Computed values

OSc3Ti in Pm-3m
functional: r2SCAN+rVV10
volume: 17.8 A^3/atom

AgLi7Mg48O64Sc8 in I4/mmm
functional: HSE06 hybrid DFT
calculated bandgap energy: 4.65 eV

CaNbF6 in R-3m
functional: HSE06 hybrid DFT
volume: 19.0 A^3/atom

Al2SnO5 in Cmcm
functional: HSE06 hybrid DFT
net magnetization: 0.00 μB per atom

F8Sb2Zn in C2/m
functional: HSE06 hybrid DFT
calculated smallest direct band-gap energy E_g,dir: 5.84 eV

GaNO2Zn2 in Cmc2_1, F interstitial defect (F(i))
functional: the study of a defect in HSE06 (with r2SCAN's lattice and size correction)
E_C − E_D (HSE06): 1.35 eV
defect acceptor charge transition level (CTL) relative to E_V from the HSE06 hybrid functional: 1.28 eV
HSE06 depth of the defect's deepest level from the nearer band edge: 1.28 eV

Nb5Te4(1 1 0) in I4/m
functional: r2SCAN meta-GGA
H adsorption energy (r2SCAN): 0.22 eV

Ba2Cu2S3 in C2/m, interstitial Mg
functional: the study of a defect (r2SCAN+rVV10, against HSE06's band edges)
defect formation energy at mid-gap under the most favorable growth conditions: 2.83 eV
midgap interstitial formation energy E_form relative to the elemental phase: 0.25 eV

YNbGe in P4/nmm
functional: r2SCAN+rVV10, for its lowest face
surface energy γ: 1.14 J/m^2
electron work function: 2.45 eV

Ir2P2Pm in P4/nmm
functional: RPBE
remark: −0.26 eV and −0.18 eV on other faces
N adsorption energy (RPBE): 0.45 eV

LaAl2Si2 in P-3m1
functional: r2SCAN meta-GGA
formation energy: -0.46 eV atom⁻¹

GaLiPo2 in I-42d
functional: r2SCAN+rVV10
D_calc: 6.34 g cm⁻³
energy relative to competing phases: 18 meV/atom
cohesive energy (E_coh): 2.87 eV atom⁻¹

Ga2GeS(2 1 1) in I-42d
functional: r2SCAN+rVV10
specific surface energy: 0.84 J/m^2

MnSiO3 in C2/c, (110) surface
functional: r2SCAN meta-GGA
specific surface energy: 0.83 J/m^2

NbO8Te2Y in Cmce
functional: r2SCAN meta-GGA
formation energy: -2.27 eV atom⁻¹

AsPa in Fm-3m
functional: r2SCAN meta-GGA
D_calc: 10.52 g cm⁻³
energy relative to competing phases: -166 meV/atom
cohesive energy (E_coh): 5.83 eV atom⁻¹
total DOS at the Fermi energy: 0.82 per eV per atom

AsNbNi(1 1 2) in Pnma, ISPIN = 1
functional: r2SCAN+rVV10
E_vac − E_F: 4.57 eV

MgO4Te in P2_1/c
functional: r2SCAN meta-GGA
self-trapped hole (STH) binding energy: 0.52 eV
depth of the in-gap state of the self-trapped hole: 1.65 eV

niningerite (MgS)
functional: r2SCAN+rVV10
D_calc: 2.69 g cm⁻³
energy relative to competing phases: -847 meV/atom
cohesive energy (E_coh): 4.14 eV atom⁻¹
measured: density 2.68 g/cm³ (cubic, 298 K), cohesive energy 739 kJ/mol (heats of formation)

GeHfV in P4/nmm
functional: r2SCAN+rVV10
shear modulus of elasticity: 87 GPa
Young's modulus (Y): 219 GPa

O6Ti2W in P2_1/c
functional: HSE06 hybrid DFT
calculated smallest direct band-gap energy E_g,dir: 0.42 eV
calculated energy gap including spin-orbit interaction: 0.41 eV

NOZr6 in R32
functional: DFT (PBEsol)
D_calc: 6.82 g cm⁻³
energy relative to competing phases: 6 meV/atom
total DOS at the Fermi energy: 0.79 per eV per atom

Au5Pm in F-43m
functional: r2SCAN meta-GGA
formation energy E_f of the most favorable swap defect between two different elements: 0.94 eV

KLiSe2O7 in P-1
functional: DD-r2SCANH with spin-orbit coupling
calculated bandgap energy: 7.91 eV